monoclinic Ga2O3, substitutional rhodium impurity at the gallium site (Rh(Ga)), Wyckoff position 4i, 6-fold coordinated by O, average bond length 2.00 Å; HSE06 (remark: the carriers may be the host's own; a charge may not be stable); maximum stable charge state 2 e